{"formula": "bare Cu(111) versus amorphous SiO2 with 4.1 OH per nm²", "case": "initial uptake of HfCl4 after the inhibitor butyl(dimethylamino)dimethylsilane (100 Pa; a full layer wherever it stays), precursor at 10 Pa", "xc": "transition-state theory on optB88-vdW//r²SCAN+rVV10 (no better than guessing on published processes)", "remark": "r2SCAN+rVV10 missed its lab check on sticking probabilities; first steps on ideal surfaces, not a film's selectivity; one patch of a glass that a learned potential made; the limits are for a further step that takes 1 s or no time; the slab has a lower form; this approach missed its lab check on selectivity; uptake on Cu(111) is rough; uptake on SiO2 may be too high", "lower limit of the common logarithm of the Cu(111)-to-SiO₂ uptake-rate ratio at 150 °C": -4.7, "lower limit of the common logarithm of the Cu(111)-to-SiO₂ uptake-rate ratio at 250 °C": -6.1, "lower limit of the common logarithm of the Cu(111)-to-SiO₂ uptake-rate ratio at 350 °C": -7.0, "upper limit of log10(R_Cu(111)/R_SiO₂) for uptake at 150 °C": 3.3, "upper limit of log10(R_Cu(111)/R_SiO₂) for uptake at 250 °C": 3.5, "upper limit of log10(R_Cu(111)/R_SiO₂) for uptake at 350 °C": 3.6}